* amorphous indium gallium zinc oxide with an atomic ratio of In:Ga:Zn = 1:1:2, Zn atom (bonded to 5 O; 3.27 Å from the defect) at an O vacancy with one H 3.1 Å away (charge -1; as H on metal; the missing O was bonded to 2 Ga and 1 Zn; the metals nearest to the vacant site are In at 1.8 Å, Zn at 2.1 Å, Ga at 2.7 Å, In at 3.0 Å and Ga at 3.1 Å): LAK on r2SCAN geometries (remark: such values missed their lab check; a learned potential made the glass; it may ionize in a larger cell; metals trap two of the electrons, and in HSE06 such forms are almost never as stable as charge +1) quadrupole coupling C_Q of ⁶⁷Zn -23.0 MHz
* amorphous In-Ga-Zn oxide (In:Ga:Zn = 5:1:6), Zn atom (neighbours O at 1.94, 2.00 and 2.01 Å; H at 1.73 Å; nearest metal Zn at 2.99 Å; 1.73 Å from the defect) at an O vacancy holding two H (charge 0; as two H on metals; the missing O was bonded to 4 Zn; nearest metals Zn at 1.9 Å, Zn at 1.9 Å, Zn at 1.9 Å, Zn at 2.2 Å and Ga at 3.5 Å): r²SCAN (remark: such values missed their lab check; a learned potential made the glass) quadrupole coupling C_Q of ⁶⁷Zn -13.0 MHz, field-gradient asymmetry η 0.35
* amorphous Ga-Zn-O with Ga:Zn = 1:2, Zn atom (bonded to 4 O; 3.82 Å from the defect) at an O vacancy holding two H (charge +2; as one H on metal and a hydroxyl; the missing O was bonded to 1 Ga and 3 Zn; nearest metals Zn at 1.7 Å, Zn at 2.0 Å, Zn at 2.9 Å, Ga at 3.0 Å and Zn at 3.1 Å): r²SCAN (remark: such values missed their lab check; a learned potential made the glass; includes a lasting rearrangement of the glass) quadrupole coupling C_Q of ⁶⁷Zn 11.4 MHz, field-gradient asymmetry η 0.81
* amorphous In-Zn-O with In:Zn = 1:3, Zn atom (bonded to 4 O; 3.83 Å from the defect) at an O vacancy (charge +2; the missing O was bonded to 2 In and 2 Zn; nearest metals In at 2.4 Å, In at 2.5 Å, Zn at 2.5 Å, Zn at 2.9 Å and Zn at 2.9 Å): r²SCAN (remark: such values missed their lab check; a learned potential made the glass) quadrupole coupling C_Q of ⁶⁷Zn 18.6 MHz, field-gradient asymmetry η 0.24
* amorphous Ga-Zn oxide (Ga:Zn = 1:1), Zn atom (bonded to 4 O at 1.90 to 2.29 Å), defect-free, quenched sample 3: LAK on r2SCAN geometries (remark: such values missed their lab check; a learned potential made the glass) quadrupole coupling C_Q of ⁶⁷Zn 35.0 MHz
* amorphous In-Ga-Zn oxide (In:Ga:Zn = 2:1:3), Zn atom (bonded to 4 O at 1.93 to 2.10 Å), defect-free, quenched sample 3: r2SCAN with semicore states (remark: such values missed their lab check; a learned potential made the glass) quadrupole coupling C_Q of ⁶⁷Zn 18.3 MHz
* amorphous In-Zn-O with In:Zn = 1:5, Zn atom (bonded to 4 O; 3.89 Å from the defect) at an O vacancy (charge 0; the missing O was bonded to 4 Zn; nearest metals Zn at 1.6 Å, Zn at 1.7 Å, Zn at 1.8 Å, Zn at 2.0 Å and Zn at 3.4 Å): r²SCAN (remark: such values missed their lab check; a learned potential made the glass) quadrupole coupling C_Q of ⁶⁷Zn 16.1 MHz, field-gradient asymmetry η 0.43
* amorphous indium gallium zinc oxide with an atomic ratio of In:Ga:Zn = 1:3:2, Zn atom (bonded to 5 O; to 4 O without the defect; 2.35 Å from the defect) at interstitial H (charge -1; as a hydroxyl; nearest metals Zn at 2.4 Å, Zn at 2.4 Å, Zn at 2.4 Å, Ga at 2.6 Å and In at 2.7 Å): LAK on r2SCAN geometries (remark: such values missed their lab check; a learned potential made the glass; metals trap two of the electrons, and in HSE06 such forms are almost never as stable as charge +1; includes a lasting rearrangement of the glass) quadrupole coupling C_Q of ⁶⁷Zn -21.5 MHz